At the ωB97M-V//ωB97X-D3(BJ) level, gaseous HfF (name: hafnium monofluoride) (remark: more diffuse functions might bind the anion more; the ion is at best metastable) shows a Hf 5d AO contribution to the excess-electron MO (optimized anion) of 35 %, a residual weight of the relaxed anion's extra-electron orbital after projecting out the occupied free-atom shells of 63 % and an excess-electron orbital RMS radius (optimised anion) of 3.2 angstrom.
According to ωB97M-V//ωB97X-D3(BJ), gaseous HfClBr2 (name: dibromochlorohafnium) has a Hf 5d AO contribution to the excess-electron MO (optimized anion) of 54 %, a Hf 6s AO contribution to the excess-electron MO (optimized anion) of 39 %, a residual weight of the relaxed anion's extra-electron orbital after projecting out the occupied free-atom shells of 6 % and an excess-electron orbital RMS radius (optimised anion) of 2.0 angstrom.
At the ωB97M-V//ωB97X-D3(BJ) level, gaseous HfOCl2 (name: dichlorooxohafnium) shows a Hf 5d AO contribution to the excess-electron MO (optimized anion) of 45 %, a Hf 6s AO contribution to the excess-electron MO (optimized anion) of 42 %, a residual weight of the relaxed anion's extra-electron orbital after projecting out the occupied free-atom shells of 10 % and an excess-electron orbital RMS radius (optimised anion) of 1.9 angstrom.
At the ωB97M-V//ωB97X-D3(BJ) level, gaseous HfCl2(OMe)2 (name: dichlorodimethoxohafnium) shows a Hf 5d AO contribution to the excess-electron MO (optimized anion) of 58 %, a Hf 6s AO contribution to the excess-electron MO (optimized anion) of 31 %, a residual weight of the relaxed anion's extra-electron orbital after projecting out the occupied free-atom shells of 6 % and an excess-electron orbital RMS radius (optimised anion) of 1.8 angstrom.
According to ωB97M-V//ωB97X-D3(BJ), gaseous HfClBr3 (name: tribromochlorohafnium) has a Hf 5d AO contribution to the excess-electron MO (optimized anion) of 62 %, a Hf 6s AO contribution to the excess-electron MO (optimized anion) of 16 %, a Br 4p AO contribution to the excess-electron MO (optimized anion) of 10 %, a residual weight of the relaxed anion's extra-electron orbital after projecting out the occupied free-atom shells of 10 % and an excess-electron orbital RMS radius (optimised anion) of 1.8 angstrom.